First-principles data

| compound | symmetry | system | functional | remark | result | experiment |
|---|---|---|---|---|---|---|
| C3 N6 Y2 | C2/m, no. 12 | - | AM05 | doubtful | hole effective mass (harmonic mean over directions) 1.512 m₀ | - |
| C4H10Cl2N10Zn | C2/c | at 4 GPa | rVV10 | doubtful | hole effective mass (harmonic mean over directions) 5.459 m₀ | - |
| alpha-rhombohedral B | - | +0.8% biaxial strain in the (11-20) plane | GGA-PBEsol | - | hole effective mass (harmonic mean over directions) 0.280 m₀; strain energy per atom 0.957 meV/atom; average in-plane normal stress (+ tensile, − compressive) 4.408 GPa | unstrained B (β-rhombohedral, R-3m): hole mass 1.8 m_e |
| ordered Sn0.2Ge0.8Te | Cm, no. 8 | +2% uniaxial strain along [100], other dimensions held | GGA-PBEsol | - | hole effective mass (harmonic mean over directions) 0.086 m₀; strain energy per atom 2.049 meV/atom; uniaxial stress (+ tensile, − compressive) 1.197 GPa | - |
| chalcopyrite ZnSiAs2 | - | +3.6% uniaxial strain along [001] | GGA-PBEsol | - | hole effective mass (harmonic mean over directions) 0.144 m₀; strain energy per atom 6.736 meV/atom; uniaxial stress (+ tensile, − compressive) 2.942 GPa | - |
| Cd3 Mg1 S2 Se2 | R3m, no. 160 | - | GGA-PBEsol | - | hole effective mass (harmonic mean over directions) 0.281 m₀; polycrystalline shear modulus in the Voigt-Reuss-Hill approximation 16.28 GPa; Hill Young's modulus EH 44.46 GPa; elastic modulus C11 82.25 GPa; elastic modulus C12 43.89 GPa | - |
| C16H4Cl4N4 | P-1, no. 2 | - | LDA | doubtful | hole effective mass (harmonic mean over directions) 1.409 m₀ | - |
| Cs3 H4 K1 Pd2 | Amm2, no. 38 | - | vdW-DF3-opt1 | doubtful | hole effective mass (harmonic mean over directions) 0.977 m₀ | - |